Calculations on the (101) surface of InGaAs2 [I-42d] (ending in half a plane of As over Ga) with r2SCAN+rVV10 yield a shift of the outer As atoms toward the vacuum, relative to the slab midplane of -0.18 Å.